Crystal	System	Functional	Remark	Result
CNH2 adsorbed on Al/Cu-terminated θ-CuAl2(101)	-	RPBE//rev-vdW-DF2	the same calculation in rev-vdW-DF2 missed its lab check	formation energy referenced to gas-phase CH$_4$, NH$_3$ and H$_2$ 2.89 eV
CC(O)O adsorbed on Ru(10-15) precovered with 14.8 O per nm²	1.35 nm² cell	RPBE//rev-vdW-DF2	the same calculation in rev-vdW-DF2 missed its lab check on clean surfaces; the layer rearranges into a higher form than its reference, and a lower one may exist; the search may have missed a lower arrangement of the layer	formation energy referenced to gas-phase CH$_4$, H$_2$O and H$_2$ 6.75 eV; weakening of adsorption relative to the clean surface (positive if weaker) 3.74 eV
H interstitial near the interfaces of a ZrO$_2$/SiO$_2$/Si(001) gate stack	1.0 Å into the amorphous ZrO2 from interface 3, the second interface of SiO2 with ZrO2, bonded to 1 O at charge +1, bonded to 2 Zr at charge -1, Fermi level at the VBM of Si, against H2 molecules	HISS	one site in one model; the H stays a proton, with its electrons on the stack's own atoms; not checked against measurements	formation energy of the 0 charge state 1.70 eV
adsorbed BH$_2$ on Mo(321) with preadsorbed Cl at 7.2 atoms/nm²	slab cell with a surface area of 1.11 nm²	rev-vdW-DF2	this method missed its lab check on clean surfaces; the layer rearranges into a higher form than its reference, and a lower one may exist	formation energy relative to BH$_3$(g) and H$_2$(g) -2.26 eV; weakening of adsorption relative to the clean surface (positive if weaker) 0.49 eV
Ir(CH3NC(CH3)NCH2)(CO)2 adsorbed on Ir(111) precovered with 6.2 CN per nm²	slab cell with a surface area of 1.61 nm²	r2SCAN+rVV10//rev-vdW-DF2	the same calculation in rev-vdW-DF2 missed its lab check on clean surfaces; the layer rearranges into a higher form than its reference, and a lower one may exist; the search may have missed a lower arrangement of the layer	ΔE$_{form}$, energy zero set by solid Ir and CH$_4$, NH$_3$, H$_2$O and H$_2$ gases 7.64 eV
SiH2CH3 adsorbed on Si-terminated PtSi(011) (axes b < a < c) precovered with 5.1 F per nm²	1.58 nm² cell	optB88-vdW//rev-vdW-DF2	the same calculation in rev-vdW-DF2 missed its lab check on clean surfaces	formation energy referenced to gas-phase CH$_4$, SiH$_4$ and H$_2$ -0.26 eV; weakening of adsorption relative to the clean surface (positive if weaker) 0.54 eV
O_i near SiO$_2$ on polar-face 4H-SiC (model 3)	0.1 Å into the 4H-SiC from interface 1, the Si face, (0001), of 4H-SiC against SiO2, bonded to 1 C + 1 Si at charge 0, Fermi level at the VBM of 4H-SiC, against O2 molecules	HISS	one site in one model; not checked against measurements	formation energy of the 0 charge state -1.10 eV
interstitial oxygen close to the interface of m-ZrO$_2$(001) with amorphous SiO$_2$	3.6 Å into the monoclinic ZrO2 from interface 1, bonded to 1 O + 3 Zr at charge +2, bonded to 3 Zr at charge -2, Fermi level at the VBM of monoclinic ZrO2, against O2 molecules	r2SCAN meta-GGA	one site in one model; the defect moves or rebonds away from this site; not checked against measurements	formation energy of the 0 charge state 1.32 eV
H_i near the o-Hf$_{0.5}$Zr$_{0.5}$O$_2$(100)/a-Al$_2$O$_3$ interface	5.4 Å into the amorphous Al2O3 from interface 2, bonded to 1 O at charge +1, bonded to 2 Al at charge -1, Fermi level at the VBM of orthorhombic Hf0.5Zr0.5O2, against H2 molecules	HISS	one site in one model; its depth differs with its charge; not checked against measurements	formation energy of the -1 charge state 5.52 eV
adsorbed cyclo-CCHCH$_2$CHCHCHCHCH on the (100) surface of rhodium	-	RPBE//rev-vdW-DF2	the same calculation in rev-vdW-DF2 missed its lab check	formation energy relative to CH$_4$(g) and H$_2$(g) 9.64 eV
OH on Si-precovered (17.7 nm⁻²), Si-terminated Mo$_3$Si(110)	slab cell with a surface area of 1.35 nm²	rev-vdW-DF2	this method missed its lab check on clean surfaces; the search may have missed a lower arrangement of the layer	formation energy relative to H$_2$O(g) and H$_2$(g) -1.11 eV; weakening of adsorption relative to the clean surface (positive if weaker) -0.32 eV
SiBrCH$_3$ adsorbate on a Sc/Si-terminated ScSi(010) slab (bulk axes c < a < b)	-	rev-vdW-DF2	this method missed its lab check; some starts fell apart, so it may be short-lived	formation energy referenced to gas-phase CH$_4$, SiH$_4$, HBr and H$_2$ -0.11 eV
Rh(CH$_2$CHCH$_2$) adsorbed on the mixed aluminum/rhodium-terminated (110) face of RhAl already covered with 3.0 iodine atoms per square nanometer	slab cell with a surface area of 1.01 nm²	RPBE//rev-vdW-DF2	the same calculation in rev-vdW-DF2 missed its lab check on clean surfaces	formation energy relative to Rh(s), CH$_4$(g) and H$_2$(g) 3.42 eV; weakening of adsorption relative to the clean surface (positive if weaker) -0.12 eV
adsorbed N(CH$_3$)$_2$ on the Al-terminated ZrAl$_3$(110) slab in the D0₂₃ structure	-	r2SCAN+rVV10//rev-vdW-DF2	the same calculation in rev-vdW-DF2 missed its lab check	formation energy referenced to gas-phase CH$_4$, NH$_3$ and H$_2$ 0.42 eV
Al(Me-amd)Cl adsorbed on Al/Cu-terminated η2-CuAl(001) (axes b < c < a)	Me-amd: N,N'-dimethylacetamidinate	optB88-vdW//rev-vdW-DF2	the same calculation in rev-vdW-DF2 missed its lab check	ΔE$_{form}$, energy zero set by solid Al and CH$_4$, NH$_3$, HCl and H$_2$ gases -0.33 eV
Cl-doped amorphous In-Zn-O (one Cl_O, In:Zn = 1:5)	mean over sites, E$_F$ = E$_{CBM}$, vs. ½Cl$_2$ and ½O$_2$	HSE06 (relaxed in HSE06)	a learned potential made the glass; not checked against measurements; some sites trap no further electrons	energy required to form the defect in charge state +1 1.09 eV